When Bi replacing Ga in zinc-blende GaP (F-43m) is calculated with HSE06, the nearest-neighbour Bi–P distance, charge state +2 is 2.56 Å, the Δr(Bi) from the lattice site, q = +2 is 0.06 Å, the nearest-neighbour Bi–P distance, charge state +1 is 2.60 Å, the Δr(Bi) from the lattice site, q = +1 is 0.01 Å, the nearest-neighbour Bi–P distance, charge state 0 is 2.64 Å and the Δr(Bi) from the lattice site, q = 0 is 0.30 Å.